First-principles data

DFT (PBE) run on PdNi (R-3m), (11-20) surface, 5.3 Å film (remark: doubtful: it includes the strain energy of another functional's geometry) finished: E_surf = 1.7 J/m^2
PET-OMat-S (machine-learned potential) run on Co₂EuSi₂(101) surface (I4/mmm), d_slab = 10.9 Å finished: E_surf = 1.7 J/m^2